amorphous gallium-zinc oxide (1:5 Ga:Zn), Zn atom (bonded to 4 O at 1.90 to 2.12 Å), no defects, quench #5 by DFT (r2SCAN) (remark: such values missed their lab check; a learned potential made the glass) → ⁶⁷Zn NMR quadrupolar coupling parameter C_Q 23.9 MHz, electric field gradient asymmetry parameter 0.61
amorphous gallium-zinc oxide (1:2 Ga:Zn), Zn atom (bonded to 4 O; 3.85 Å from the defect) at an O vacancy holding one H (charge -1; as H on metal; the missing O was bonded to 1 Ga and 3 Zn; nearest metals Zn at 1.7 Å, Ga at 1.9 Å, Zn at 1.9 Å, Zn at 2.0 Å and Zn at 3.5 Å) by DFT (r2SCAN) (remark: such values missed their lab check; a learned potential made the glass; it may ionize in a larger cell; metals trap two of the electrons, and in HSE06 such forms are almost never as stable as charge +1; the sign means little, as η is near 1) → ⁶⁷Zn NMR quadrupolar coupling parameter C_Q 39.3 MHz, electric field gradient asymmetry parameter 0.98